compound, space group, functional, Drude plasma energy ħΩ_p [eV], root mean square (RMS) electron velocity on the Fermi surface [×10⁵ m/s], figure of merit ρ_0λ [×10⁻¹⁶ Ω m²], lowest free-carrier plasma energy [eV], plasma frequency along the direction where it is highest [eV], ρλ along the most favorable axis [×10⁻¹⁶ Ω m²]
Sc4Mo2Ge3C3, C2/c, r²SCAN, 2.11, 3.21, 40.6, 1.54, 2.53, 32.6
Cs2Mg3ScF12, R-3m, r²SCAN, 0.66, 0.70, 82.2, 0.14, 0.80, 55.9
Y2Au2In, P4/mbm, r²SCAN, 3.94, 4.68, 16.5, 2.96, 5.41, 9.31
TiPt2Zn2Ga, Pmc21, r²SCAN, 2.93, 4.11, 25.5, 1.52, 4.30, 13.2